First-principles data

Compound, Symmetry, Functional, Atomic volume [Å^3/atom]
Co7Sn3, "C2/m, No. 12", MACE-MPA-0 (machine-learned potential), 13.4